Hf2W3N5 [No. 139] by LDA (remark: doubtful) -> mean density of states in a window of roughly ±0.2 eV centred on EF 0.373 states/eV per atom
Pd2Au [No. 71], shear strain of +6.75% between the [100] and [010] directions by PBEsol -> mean density of states in a window of roughly ±0.2 eV centred on EF 1.304 states/eV per atom, ΔE vs. the undeformed cell 17.34 meV per atom, shear stress 5.388 GPa
CoMnAs2 [No. 31], at p = 16 GPa by PBE -> mean density of states in a window of roughly ±0.2 eV centred on EF 0.725 states/eV per atom, near-EF spin polarization -55.74 %, largest single-site spin moment (m_max) 0.950 μ_B
MnFe4Co2 [No. 42], (001)-plane biaxial strain: +1.6%, cell clamped out of plane by PBE -> mean density of states in a window of roughly ±0.2 eV centred on EF 0.981 states/eV per atom, near-EF spin polarization -1.84 %, largest single-site spin moment (m_max) 2.693 μ_B, ΔE vs. the undeformed cell 8.393 meV per atom, half-trace of the in-plane stress tensor (compression negative) 6.870 GPa
SbAs [No. 160] by r²SCAN -> mean density of states in a window of roughly ±0.2 eV centred on EF 0.073 states/eV per atom
GaAlBi2 [R3m] by r²SCAN (remark: doubtful) -> mean density of states in a window of roughly ±0.2 eV centred on EF 0.019 states/eV per atom
CrB-type SrSi by LDA -> mean density of states in a window of roughly ±0.2 eV centred on EF 0.392 states/eV per atom
Lu2AsN2 [I4/mmm], at 2 GPa by r²SCAN (remark: doubtful) -> mean density of states in a window of roughly ±0.2 eV centred on EF 0.391 states/eV per atom
Ru2Cl5Br [Amm2], +3% biaxial strain in the (001) plane by rev-vdW-DF2 -> mean density of states in a window of roughly ±0.2 eV centred on EF 0.830 states/eV per atom, half-trace of the in-plane stress tensor (compression negative) 1.822 GPa
Sn3Zn3As4 [No. 111] by WC (remark: doubtful) -> mean density of states in a window of roughly ±0.2 eV centred on EF 0.255 states/eV per atom
CuSnO2, nanosheet, uniaxially strained by +1% along a shortest lattice vector by PBE+D3(BJ) (remark: doubtful) -> mean density of states in a window of roughly ±0.2 eV centred on EF 0.242 states/eV per atom
Ta2AsP [No. 44], ε_biax = -1% in the (001) plane by PBE+SOC -> mean density of states in a window of roughly ±0.2 eV centred on EF 0.120 states/eV per atom